Calculated properties

According to transition-state theory on optB88-vdW//r²SCAN+rVV10, tricarbonyl(trimethylenemethane)ruthenium adsorbed on a full inhibitor layer of butanoic acid (bound by nPrCOOH → C4H7O2* + ½ H2; 5.6 per nm²), less one molecule per cell, on bare TiN(100) (1.78 nm² cell) (remark: not checked against measurements; its electronic state is in doubt; with estimated vibrations) has a log10[k_des,mol (s⁻¹)] at 150 °C of 12.4.